| formula | case | theory | remark | surface reaction barrier from the adsorbed reactant, E_act [eV] | TS energy vs. separated reactants [eV] | ΔE‡_rev (adsorbed products) [eV] | overall barrier height, largest energy difference between any state and a later, higher one, counting desorption [eV] |
|---|---|---|---|---|---|---|---|
| amorphous SiO2 with a surface OH concentration of 4.1 per nm² | reaction (O)2Hf(NEtMe)2* + H2O → (O)2Hf(NEtMe)(OH)* + HNEtMe (co-reactant's ligand exchange; following O-H* + Hf(NEtMe)4 → O-Hf(NEtMe)3* + HNEtMe and then O-H* + O-Hf(NEtMe)3* → (O)2Hf(NEtMe)2* + HNEtMe; the grafted Hf is bonded to two O of the surface), 1.45 nm² cell | ωB97M-V//r2SCAN+rVV10 | r2SCAN+rVV10 missed its lab check on barriers; one patch of a glass that a learned potential made; the reference surface relaxed to a lower form | 0.34 | -0.54 | 0.89 | 1.23 |